KNaI2 [R-3m], -1.5% biaxial strain in the (0001) plane; GGA-PBEsol (remark: without LO-TO splitting); highest zone-center phonon frequency: 155 cm⁻¹
monoclinic ScAl₃O₆ [No. 8]; MACE-MPA-0 (machine-learned potential); lowest optical phonon at the zone centre (negative if imaginary): 122.8 cm⁻¹